Task: estimate the DFT-r2SCAN result for In5GaP3As3 in P3m1, #156.
Answer: electron effective mass 0.05 electron masses